[RPBE] the Σ9 (111)/(-1-15)[1-10] asymmetric tilt grain boundary in fcc Ag (remark: the same calculation in r2SCAN missed its lab check; may depend on the cell's size): grain boundary energy = 0.331 J/m²